DFT results

| compound | space group | case | method | volume [Å³/atom] |
|---|---|---|---|---|
| Si3GeSn2 | I-4m2 | - | r²SCAN | 25 |
| Cs2NaZnF6 | Fm-3m | at 8 GPa | HSEsol | 14 |
| K2RbCsI4 | P2/m | - | r²SCAN | 50 |
| ZrRbKClI3Br2 | P1 | - | PBEsol | 36 |
| In4SbBi3 | P-43m | - | SG4 | 37 |
| LiAuH2 | R-3m | - | HSE06 | 11 |
| ZnCdMg2Se2S2 | C2 | - | r²SCAN | 24 |
| BaTiF6 | Fm-3m | - | vdW-DF-cx | 22 |
| InB3P2Sb2 | C2 | - | revPBE0 | 18 |
| Ta6O | C2/m | - | r²SCAN | 16 |
| TlGaMgSe2Te2 | C2 | - | vdW-DF | 34 |
| ordered Mg0.5Zn0.5O | Pmmn | +0.75% biaxial strain in the (100) plane | PET-OMat-S (machine-learned potential) | 10 |